{"formula": "orthorhombic NiSi", "sg": "Pnma", "case": "(010) facet, 5.1 Å thick", "xc": "DFT (PBE)", "surface energy per unit area [J/m2]": 1.79}
{"formula": "Al4P3As", "sg": "Cm", "case": "(010) surface, 5.9 Å film", "xc": "PBE0@PBE", "remark": "doubtful: the step to a band edge, which was taken from another method's bands, may not hold here", "computed minimum vertical band gap [eV]": 1.690}